Computed values

We ran r²SCAN on an O atom (neighbours In at 2.18 Å (which has 6 O), In at 2.19 Å (5 O), In at 2.21 Å (5 O), In at 2.36 Å (5 O); 3.35 Å from the defect) at an O vacancy holding one H (charge +1; as H on metal; the missing O was bonded to 1 In and 2 Zn; nearest metals Zn at 1.8 Å, Zn at 1.9 Å, In at 2.0 Å, In at 3.2 Å and In at 3.7 Å) in amorphous In-Zn mixed oxide with a molar In-to-Zn ratio of 5:1 (remark: such values missed their lab check; a learned potential made the glass; the sign means little, as η is near 1) and found that its ¹⁷O quadrupolar coupling constant C_Q is 1.89 MHz and its EFG tensor asymmetry is 0.96.
When an O atom (bonded to 2 In and 1 Zn; 3.22 Å from the defect) at an O vacancy (charge +2; the missing O was bonded to 1 In, 1 Ga and 2 Zn; nearest metals Ga at 2.1 Å, Zn at 2.4 Å, In at 2.6 Å, Zn at 2.8 Å and In at 3.1 Å) in amorphous In-Ga-Zn oxide (In:Ga:Zn = 2:1:2) is calculated with LAK on r2SCAN geometries (remark: such values missed their lab check; a learned potential made the glass; includes a lasting rearrangement of the glass), the ¹⁷O quadrupolar coupling constant C_Q is 3.65 MHz.
We ran HSE06 on r2SCAN geometries on an O atom (bonded to 1 In and 3 Zn; 3.58 Å from the defect) at interstitial H (charge +1; as a hydroxyl; nearest metals Zn at 2.4 Å, Zn at 2.5 Å, Zn at 2.6 Å, Ga at 2.9 Å and Zn at 3.2 Å) in a-InGaZnO (In:Ga:Zn = 2:1:3) (remark: such values missed their lab check; a learned potential made the glass; includes a lasting rearrangement of the glass) and found that its ¹⁷O quadrupolar coupling constant C_Q is -1.83 MHz.
When an O atom (bonded to 1 In and 3 Ga; 3.89 Å from the defect) at an O vacancy (charge 0; the missing O was bonded to 1 In and 2 Ga; nearest metals In at 1.8 Å, Ga at 1.8 Å, Ga at 3.0 Å, Ga at 3.1 Å and Ga at 3.5 Å) in amorphous In-Ga mixed oxide with a molar In-to-Ga ratio of 1:5 is calculated with LAK on r2SCAN geometries (remark: such values missed their lab check; a learned potential made the glass), the ¹⁷O quadrupolar coupling constant C_Q is -2.31 MHz.
We ran LAK on r2SCAN geometries on an O atom (bonded to 3 Ga; 2.97 Å from the defect) at an O vacancy (charge +2; the missing O was bonded to 2 Ga and 1 Zn; nearest metals Ga at 2.5 Å, Zn at 2.7 Å, Ga at 2.7 Å, Ga at 2.9 Å and Ga at 3.1 Å) in a-InGaZnO (In:Ga:Zn = 1:2:1) (remark: such values missed their lab check; a learned potential made the glass) and found that its ¹⁷O quadrupolar coupling constant C_Q is 5.88 MHz.
When an O atom (bonded to 3 Ga; 3.13 Å from the defect) at an O vacancy (charge 0; the missing O was bonded to 1 In and 2 Ga; nearest metals Ga at 1.8 Å, In at 1.8 Å, Ga at 2.6 Å, Ga at 3.3 Å and Ga at 3.3 Å) in a-InGaZnO (In:Ga:Zn = 1:4:1) is calculated with r²SCAN (remark: such values missed their lab check; a learned potential made the glass), the ¹⁷O quadrupolar coupling constant C_Q is 3.69 MHz and the EFG tensor asymmetry is 0.66.
We ran LAK on r2SCAN geometries on an O atom (bonded to 1 In and 2 Ga at 1.83 to 2.24 Å) (the higher in coupling of 2 such) in amorphous In-Ga mixed oxide with a molar In-to-Ga ratio of 1:1 (defect-free, melt-quenched sample 7) (remark: such values missed their lab check; a learned potential made the glass) and found that its ¹⁷O quadrupolar coupling constant C_Q is 4.99 MHz.
We ran r2SCAN with semicore states on an O atom (bonded to 1 Ga and 3 Zn at 1.86 to 2.16 Å) in amorphous Ga-Zn mixed oxide with a molar Ga-to-Zn ratio of 1:1 (defect-free, melt-quenched sample 7) (remark: such values missed their lab check; a learned potential made the glass) and found that its ¹⁷O quadrupolar coupling constant C_Q is -3.17 MHz.
When an O atom (bonded to 2 In and 2 Zn at 2.03 to 2.24 Å) in amorphous In-Zn mixed oxide with a molar In-to-Zn ratio of 1:2 (defect-free, melt-quenched sample 5) is calculated with LAK on r2SCAN geometries (remark: such values missed their lab check; a learned potential made the glass), the ¹⁷O quadrupolar coupling constant C_Q is 3.93 MHz.
We ran HSE06 on r2SCAN geometries on an O atom (bonded to 3 Ga; 3.10 Å from the defect) at interstitial H (charge -1; as H on metal; nearest metals In at 1.8 Å, Ga at 2.3 Å, Ga at 2.5 Å, In at 3.0 Å and In at 3.1 Å) in amorphous In-Ga mixed oxide with a molar In-to-Ga ratio of 1:2 (remark: such values missed their lab check; a learned potential made the glass; usually not the lowest form at this charge) and found that its ¹⁷O quadrupolar coupling constant C_Q is 4.50 MHz.
When an O atom (bonded to 1 Ga and 3 Zn; 2.91 Å from the defect) at an O vacancy holding two H (charge 0; as two H on metals; the missing O was bonded to 1 Ga and 3 Zn; nearest metals Zn at 1.7 Å, Zn at 2.0 Å, Ga at 2.3 Å, Zn at 2.9 Å and Ga at 3.2 Å) in amorphous In-Ga-Zn oxide (In:Ga:Zn = 1:3:2) is calculated with HSE06 on r2SCAN geometries (remark: such values missed their lab check; a learned potential made the glass; the sign means little, as η is near 1), the ¹⁷O quadrupolar coupling constant C_Q is 2.90 MHz.
We ran LAK on r2SCAN geometries on an O atom (bonded to 4 Zn; 3.70 Å from the defect) at interstitial H (charge -1; as a hydroxyl; nearest metals In at 2.4 Å, In at 2.5 Å, Zn at 2.6 Å, Zn at 2.8 Å and In at 3.0 Å) in amorphous In-Zn mixed oxide with a molar In-to-Zn ratio of 1:3 (remark: such values missed their lab check; a learned potential made the glass; it may ionize in a larger cell; metals trap two of the electrons, and in HSE06 such forms are almost never as stable as charge +1) and found that its ¹⁷O quadrupolar coupling constant C_Q is 2.95 MHz.